Simulation summary

Calculations on a neutral Se vacancy (site 4 of 7) in Sn2Pt3S3Se7 (P3m1) (45-atom cell, from the pure elements) with r2SCAN meta-GGA (remark: doubtful: it includes the strain energy of another functional's geometry) yield a defect formation energy of 1.89 eV.